Calculated properties

ωB97M-V//r2SCAN+rVV10 run on atomic O adsorbed on fluorinated β-Ga2O3(010), with 2.9 terminal F and 8.7 bridging F per nm², adsorbate density 0.73 nm^-2 (remark: not checked against measurements; the surface is metastable, as it has a lower form; a bond of the surface opens) finished: adsorption energy E_ads (negative = exothermic) = -1.33 eV, adsorption energy with respect to 1/2 O2(g) = 1.35 eV
HSE06-D3//r2SCAN+rVV10 run on H2O adsorbed on chlorinated α-Al2O3(0001), with 5.1 terminal Cl and 5.1 bridging OH per nm², non-dissociative adsorption, θ = 0.73 nm⁻² (remark: not checked against measurements) finished: adsorption energy E_ads (negative = exothermic) = -0.75 eV
rev-vdW-DF2 run on Si2H6 adsorbed on Si-terminated CoSi2(111) (remark: this method missed its lab check; an adsorbed state has a lower form, perhaps behind a barrier) finished: E_ads (negative if bound) = -0.35 eV, formation energy referenced to gas-phase SiH4 and H2 = -0.24 eV
vdW-DF2 run on Ti(OMe)4 adsorbed on bare NiSi(010), in the setting Pnma, whose b is the shortest axis, non-dissociative adsorption, θ = 0.89 nm⁻² (remark: not checked against measurements; partly dissociated, with a bond stretched by over 18%; the thin slab distorts; counts from the monomer, though the vapour can be largely dimers; the surface is metastable, as it has a lower form) finished: adsorption energy E_ads (negative = exothermic) = -1.71 eV
r2SCAN+rVV10 run on CF2 adsorbed on non-crystalline SiO2 after drying, with strained, exposed Si atoms and 1.4 free OH per square nanometre, non-dissociative adsorption, θ = 0.69 nm⁻² (remark: this method missed its lab check; one small patch, and a learned potential made the glass; the surface is metastable, as it has a lower form; at best metastable, as a reacted form is lower in r2SCAN+rVV10) finished: adsorption energy E_ads (negative = exothermic) = -0.42 eV
r2SCAN+rVV10 run on tricarbonyl(2,3-dimethylbutadiene)ruthenium adsorbed on amorphous Si3N4 with 4.3 NH2 and 4.3 NH per nm², coverage 0.86 per nm², intact (remark: not checked against measurements; one small patch, and a learned potential made the glass; the surface is metastable, as it has a lower form) finished: adsorption energy E_ads (negative = exothermic) = -0.74 eV
rev-vdW-DF2 run on SiI4 adsorption complex on fully NH-terminated TiN(111), the NH sitting in the following N layer positions, non-dissociative adsorption, θ = 1.08 nm⁻² (remark: not checked against measurements; an idealized termination) finished: adsorption energy E_ads (negative = exothermic) = -0.79 eV
RPBE//rev-vdW-DF2 run on MoCl4 on the (110) surface of molybdenum precovered with 6.2 oxygen atoms per nm², in-plane cell area 1.12 nm² (remark: the same calculation in rev-vdW-DF2 missed its lab check on clean surfaces; the layer rearranges into a higher form than its reference, and a lower one may exist; it may split as it lands) finished: E_ads (negative if bound) = -2.40 eV
ωB97M-V//r2SCAN+rVV10 run on BF3 adsorbed on hydroxylated anatase TiO2(001), with 4.7 terminal OH per nm², coverage 0.78 per nm², intact (remark: not checked against measurements; the real surface's reconstruction is left out) finished: adsorption energy E_ads (negative = exothermic) = -0.95 eV
HSE06-D3//r2SCAN+rVV10 run on AlMe2Cl adsorbed on GaN(0001), with three Cl for every four top Ga atoms, coverage 0.95 per nm², intact (remark: not checked against measurements; the slab has an unscreened polarization field; counts from the monomer, though the vapour can be largely dimers; at best metastable, as a reacted form is lower in r2SCAN+rVV10; a bond of the surface opens) finished: adsorption energy E_ads (negative = exothermic) = -0.89 eV
optB88-vdW//rev-vdW-DF2 run on SiH2F2 adsorbed on the (111) facet of NiSi2 with Si as the terminating layer (remark: the same calculation in rev-vdW-DF2 missed its lab check) finished: E_ads (negative if bound) = -0.28 eV, ΔE_f (vs. HF(g), SiH4(g), H2(g)) = -2.86 eV
ωB97M-V//r2SCAN+rVV10 run on H2O adsorbed on monolayer MoSe2 (freestanding), non-dissociative adsorption, θ = 0.66 nm⁻² (remark: not checked against measurements) finished: adsorption energy E_ads (negative = exothermic) = -0.14 eV
rev-vdW-DF2 run on C2H4 adsorbed on CoSi(100) exposing both Co and Si atoms (remark: this method missed its lab check) finished: E_ads (negative if bound) = -1.32 eV, formation energy referenced to gas-phase CH4 and H2 = 1.03 eV
r2SCAN+rVV10 run on NH3 on 1 ML F-capped Si(111) (one F atop each top Si), non-dissociative adsorption, θ = 0.87 nm⁻² (remark: not checked against measurements; an idealized termination) finished: adsorption energy E_ads (negative = exothermic) = -0.42 eV
rev-vdW-DF2 run on C2H6* on the Si-terminated hexagonal MoSi2(10-11) surface (remark: this method missed its lab check) finished: E_ads (negative if bound) = -0.25 eV, formation energy referenced to gas-phase CH4 and H2 = 0.47 eV
r2SCAN+rVV10 run on COS adsorbed at the bare (-111) face of monoclinic HfO2, non-dissociative adsorption, θ = 0.76 nm⁻² (remark: not checked against measurements) finished: adsorption energy E_ads (negative = exothermic) = -1.44 eV
r2SCAN+rVV10 run on ZrCl4 on pristine cubic (bixbyite) Y2O3(111), non-dissociative adsorption, θ = 0.52 nm⁻² (remark: not checked against measurements) finished: adsorption energy E_ads (negative = exothermic) = -3.91 eV
r2SCAN+rVV10//rev-vdW-DF2 run on C2H2 adsorbed on the nitrogen-terminated (10-11) face of epsilon-phase TaN (remark: the same calculation in rev-vdW-DF2 missed its lab check) finished: E_ads (negative if bound) = -3.97 eV, formation energy referenced to gas-phase CH4 and H2 = 0.94 eV
vdW-DF2 run on AlHMe2 adsorbed on bare RuAl(110), non-dissociative adsorption, θ = 1.00 nm⁻² (remark: the same calculation in r2SCAN+rVV10 missed its lab check; partly dissociated, with a bond stretched by over 18%; counts from the monomer, though the vapour can be largely dimers; at best metastable, as a reacted form is lower in r2SCAN+rVV10) finished: adsorption energy E_ads (negative = exothermic) = -1.76 eV
RPBE-D3//r2SCAN+rVV10 run on H2O adsorbed on graphite(0001), coverage 0.77 per nm², intact finished: adsorption energy E_ads (negative = exothermic) = -0.13 eV
RPBE-D3//r2SCAN+rVV10 run on EtOH adsorbed on bare Cu2O(111), coverage 0.81 per nm², intact finished: adsorption energy E_ads (negative = exothermic) = -1.24 eV
RPBE-D3//r2SCAN+rVV10 run on Hf(NEtMe)4 adsorbed on bare α-MoO3(010), coverage 0.77 per nm², intact (remark: not checked against measurements; the gap nearly closes, so it's sensitive to the cell and method) finished: adsorption energy E_ads (negative = exothermic) = -1.50 eV
r2SCAN+rVV10//rev-vdW-DF2 run on SiBr4 adsorbed on Si-terminated HfSi(210) (axes b < c < a) (remark: the same calculation in rev-vdW-DF2 missed its lab check) finished: E_ads (negative if bound) = -0.89 eV, ΔE_f (vs. HBr(g), SiH4(g), H2(g)) = -4.02 eV
rev-vdW-DF2//r2SCAN+rVV10 run on HCOOH on unpassivated AlN(10-10), non-dissociative adsorption, θ = 1.08 nm⁻² (remark: not checked against measurements; at best metastable, as a reacted form is lower in r2SCAN+rVV10) finished: adsorption energy E_ads (negative = exothermic) = -2.24 eV
r2SCAN+rVV10 run on CH4 on the bare nickel (111) surface, non-dissociative adsorption, θ = 1.20 nm⁻² (remark: this method missed its lab check) finished: adsorption energy E_ads (negative = exothermic) = -0.17 eV
r2SCAN+rVV10//rev-vdW-DF2 run on atomic bromine adsorbed on the silicon-terminated (111) surface of C54-phase TiSi2 precovered with 17.6 silicon atoms per square nanometer, in-plane cell area 1.36 nm² (remark: the same calculation in rev-vdW-DF2 missed its lab check on clean surfaces; the surface itself rearranges; the layer rearranges into a lower form than its reference; the layer has a lower arrangement that the search missed; the search may have missed a lower arrangement of the layer) finished: E_ads (negative if bound) = -3.45 eV, ΔE_ads relative to the clean surface (positive = weaker adsorption) = -0.55 eV
HSE06-D3//r2SCAN+rVV10 run on aniline adsorbed on fluorinated wurtzite ZnO(10-10), with 11.9 F per nm², non-dissociative adsorption, θ = 0.75 nm⁻² (remark: not checked against measurements; the surface is metastable, as it has a lower form; a bond of the surface opens) finished: adsorption energy E_ads (negative = exothermic) = -1.32 eV
rev-vdW-DF2//r2SCAN+rVV10 run on RuO4/H/Si0.5Ge0.5(100)-(2×1) with 1 ML H, i.e. one H per surface dimer atom, non-dissociative adsorption, θ = 0.82 nm⁻² (remark: not checked against measurements; the gap nearly closes, so it's sensitive to the cell and method; one random arrangement of the alloy; at best metastable, as a reacted form is lower in r2SCAN+rVV10; a bond of the surface opens) finished: adsorption energy E_ads (negative = exothermic) = -2.86 eV
RPBE//rev-vdW-DF2 run on Al(CH3)F2 adsorbed on CoAl(110) exposing both Al and Co atoms (remark: the same calculation in rev-vdW-DF2 missed its lab check; some starts fell apart, so it may be short-lived) finished: E_ads (negative if bound) = -0.95 eV, formation energy w.r.t. Al(s) + CH4(g) + HF(g) + H2(g) = -2.83 eV
r2SCAN+rVV10 run on AsH3 adsorbed on bare Cu(111), coverage 1.14 per nm², intact (remark: this method missed its lab check) finished: adsorption energy E_ads (negative = exothermic) = -0.74 eV
RPBE-D3//r2SCAN+rVV10 run on Ti(OMe)4 adsorbed on hydroxylated monoclinic ZrO2(-111), with 4.5 bridging OH per nm², non-dissociative adsorption, θ = 0.75 nm⁻² (remark: not checked against measurements; counts from the monomer, though the vapour can be largely dimers; a bond of the surface opens) finished: adsorption energy E_ads (negative = exothermic) = -2.74 eV
rev-vdW-DF2 run on NH3 on the bare tantalum (110) surface, non-dissociative adsorption, θ = 0.81 nm⁻² (remark: the same calculation in r2SCAN+rVV10 missed its lab check) finished: adsorption energy E_ads (negative = exothermic) = -1.07 eV